DFT results

the reaction CH3OH* → CH3* + OH* on Ru(0001) precovered with 2.9 tmm per nm², 1.02 nm² cell, tmm: trimethylenemethane; harmonic transition-state theory on rev-vdW-DF2 (remark: this method missed its lab check on clean surfaces' barriers; a lower path, on which other bonds change too, may exist; only an estimate, as no saddle converged); log10 of the forward rate coefficient in s⁻¹ at 200 °C: -8.0; log10 of the forward rate coefficient in s⁻¹ at 300 °C: -4.8; log10 of the forward rate coefficient in s⁻¹ at 400 °C: -2.5; base-10 logarithm of the per-site reverse rate constant in s⁻¹ at 300 °C and unit coverages: -8.2; log10(reaction probability per collision from the gas) at 300 °C, site blocking by the layer ignored: -17.6